When a Zn atom (bonded to 4 O at 1.90 to 2.08 Å) in amorphous InGaZnO4 (undefected host, quenched structure no. 7) is calculated with r²SCAN with semicore states (remark: such values missed their lab check; a learned potential made the glass), the nuclear quadrupole coupling constant C_Q of ⁶⁷Zn is 17.8 MHz.